Calculated properties

Pt2InGa3 (space group Pn-3m); N12; energy of mixing from PtIn2 and PtGa2 in the Fm-3m structure: 50.34 meV/atom